Computed values

- Cu at the Σ9 (114)[1-10] symmetric tilt grain boundary in bcc W, substituting for W, 1.17 solute atoms per nm²: r2SCAN min. Cu-W interatomic distance, d_min 2.54 Å, Bader charge of the Cu solute -0.60 e, extra boundary-normal displacement of the grains compared with the clean boundary (positive = expansion) -0.09 Å